r²SCAN+rVV10 run on C4H18Cl2CuN10O2 (P-1) finished: separation of the two highest valence bands in the VBM spin channel = 0.78 eV
r2SCAN meta-GGA run on tetragonal MgPt2Ag (P4/mmm, no. 123) finished: optical dielectric constant (real part, 633 nm) = -5.4, imaginary permittivity ε″ at 633 nm = 16
r2SCAN meta-GGA run on tetragonal ordered Zr0.5Ti1.5Mn (P4/mmm, no. 123) finished: net magnetic moment μ = 0.07 μ_B/atom
r²SCAN+rVV10 run on monoclinic SrIn2I8 (C2/m, no. 12) finished: mean atomic volume = 45.1 Å³ per atom
HSE06 hybrid DFT run on TlCu2AsBr6 (R-3) finished: computed bandgap = 2.56 eV
r²SCAN+rVV10 run on orthorhombic KCuPuTe3 (Cmcm, no. 63) finished: EFG Vzz (K) = 0.29 ×10²¹ V/m², η of the EFG at K = 0.26, magnitude of e²qQ/h at the K site = 0.429 MHz, K NQR frequency ν_NQR (highest line) = 0.217 MHz, EFG Vzz (Cu) = -0.11 ×10²¹ V/m², η of the EFG at Cu = 0.06
r²SCAN+U run on Ba3Mn2NbO9 (C2/m) finished: hole eff. mass (3° from [10−1]) = 0.18 m_0, mh* (∥ b) = 3.6 m_0, hole eff. mass (17° from [101]) = 4.6 m_0
r2SCAN meta-GGA run on LaZn2Ge2 (I4/mmm) finished: nearest-neighbour bond length d(Zn–Ge) = 2.57 Å, nearest-neighbour bond length d(La–Ge) = 3.25 Å